With r²SCAN, we obtain for Hf2GeN4 (Pnma) a formation enthalpy of -1.08 eV atom⁻¹.
Calculations on MgIrAs2Se6 (Pca21) with r2SCAN+rVV10 yield a formation enthalpy of -0.43 eV atom⁻¹.
With r2SCAN+rVV10, we obtain for BaC5Ga4 (P-1, #2) a formation enthalpy of -0.21 eV atom⁻¹.
Calculations on BiBr6Cs2Na (Fm-3m, #225) with HSEsol yield a formation enthalpy of -1.48 eV atom⁻¹.
With r2SCAN+rVV10, we obtain for InPS2Si (P2, #3) a formation enthalpy of -0.49 eV atom⁻¹.
With HSE06, we obtain for Sr2ZnCoO4 (Pmc21) a formation enthalpy of -2.14 eV atom⁻¹.
With r2SCAN+rVV10, we obtain for MgNiFeSnSe4 (Pmmn) a formation enthalpy of -0.58 eV atom⁻¹.
Calculations on N3TaTi (R3c, #161) with r2SCANh yield a formation enthalpy of -1.37 eV atom⁻¹.